Computed values

monoclinic ZrO2 in #14, lanthanum atom occupying a zirconium lattice site paired with a lanthanum atom occupying a zirconium lattice site, charge -1, spin 1/2, about C1 symmetry, nucleus: O with 3 Zr at 2.05 to 2.18 Å, 2.84 Å from the atom with the most spin / DD-PBE0 on HSE06 geometries (remark: this charge is never the stable one) / ¹⁷O hyperfine coupling (Axx + Ayy + Azz)/3 -5.71 MHz / anisotropic ¹⁷O hyperfine coupling constant b (A∥ = a + 2b) -5.28 MHz / ¹⁷O quadrupolar coupling constant CQ 1.22 MHz / Voronoi spin population of the atom 0.029 electrons
θ-Al2O3 in #12, magnesium atom occupying an aluminum lattice site paired with a silicon atom occupying an aluminum lattice site, charge -1, spin 1/2, on the Al site with 4 O at a mean 1.77 Å and the Al site with 6 O at a mean 1.93 Å, about C1 symmetry, nucleus: O with 1 Si at 1.71 Å and 2 Al at 1.87 to 1.90 Å, 1.71 Å from the atom with the most spin / DFT-HSE06 (remark: this charge is never the stable one) / ¹⁷O hyperfine coupling (Axx + Ayy + Azz)/3 -119 MHz / anisotropic ¹⁷O hyperfine coupling constant b (A∥ = a + 2b) -9.66 MHz / ¹⁷O quadrupolar coupling constant CQ 3.65 MHz / nuclear quadrupole coupling asymmetry η 0.86 / Voronoi spin population of the atom 0.077 electrons / site-projected net spin of s character (PAW sphere) 0.013 electrons
HfO2 in Pca21, Ta on Hf's site, charge 0, spin 1/2, about C1 symmetry, nucleus: O with 1 Ta at 2.02 Å and 2 Hf at 2.13 to 2.15 Å, 2.02 Å from the atom with the most spin / PBEsol on HSE06 geometries (remark: the electron may be partly the host's own) / ¹⁷O hyperfine coupling (Axx + Ayy + Azz)/3 4.25 MHz / anisotropic ¹⁷O hyperfine coupling constant b (A∥ = a + 2b) -2.13 MHz / ¹⁷O quadrupolar coupling constant CQ 2.15 MHz / Voronoi spin population of the atom 0.036 electrons
beta-Ga2O3, indium atom occupying a gallium lattice site paired with a zinc atom occupying a gallium lattice site, charge 0, spin 1/2, on the Ga site with 4 O at a mean 1.84 Å and the Ga site with 6 O at a mean 2.00 Å, about Cs symmetry, nucleus: O with 3 Ga at 1.84 to 1.92 Å, 2.78 Å from the atom with the most spin, mean of 2 alike / r²SCAN on HSE06 geometries (remark: in a test radical the isotropic part was over 25% off the all-electron value) / ¹⁷O hyperfine coupling (Axx + Ayy + Azz)/3 -2.17 MHz / anisotropic ¹⁷O hyperfine coupling constant b (A∥ = a + 2b) -4.44 MHz
ordered Hf0.5Zr0.5O2 in #7, aluminum atom occupying a hafnium lattice site paired with an aluminum atom occupying a hafnium lattice site, polar orthorhombic phase, Hf and Zr in alternate (001) planes, charge -1, spin 1/2, about C1 symmetry, nucleus: O with 1 Al at 1.86 Å, 1 Zr at 2.17 Å and 1 Hf at 2.26 Å, 2.86 Å from the atom with the most spin / DFT-HSE06 (remark: this charge is never the stable one) / ¹⁷O hyperfine coupling (Axx + Ayy + Azz)/3 -6.17 MHz / anisotropic ¹⁷O hyperfine coupling constant b (A∥ = a + 2b) -5.46 MHz / ¹⁷O quadrupolar coupling constant CQ 2.53 MHz / nuclear quadrupole coupling asymmetry η 0.89 / Voronoi spin population of the atom 0.030 electrons / site-projected net spin of s character (PAW sphere) 0.001 electrons
low quartz (SiO2), carbon atom occupying an oxygen lattice site paired with potassium at an interstitial site, charge +1, spin 1, about C1 symmetry, nucleus: O with 2 Si at 1.61 to 1.62 Å, 2.71 Å from the atom with the most spin / DFT-HSE06 / ¹⁷O hyperfine coupling (Axx + Ayy + Azz)/3 -9.25 MHz / anisotropic ¹⁷O hyperfine coupling constant b (A∥ = a + 2b) -3.16 MHz / ¹⁷O quadrupolar coupling constant CQ -5.46 MHz / nuclear quadrupole coupling asymmetry η 0.25 / Voronoi spin population of the atom 0.043 electrons / site-projected net spin of s character (PAW sphere) 0.002 electrons
MgO in #225, sodium atom occupying a magnesium lattice site paired with the magnesium vacancy, charge -1, spin 1, about C2v symmetry, nucleus: O with 6 Mg at 2.09 to 2.16 Å, 2.78 Å from the atom with the most spin, mean of 2 alike / DD-PBE0 on HSE06 geometries / ¹⁷O hyperfine coupling (Axx + Ayy + Azz)/3 -5.05 MHz / anisotropic ¹⁷O hyperfine coupling constant b (A∥ = a + 2b) -5.01 MHz / ¹⁷O quadrupolar coupling constant CQ -1.08 MHz / Voronoi spin population of the atom 0.055 electrons